DFT results

Compound, Space group, Method, Hole mass (harmonic mean over directions) [m_e]
Be2SrP2, I4/mmm, TM, 0.207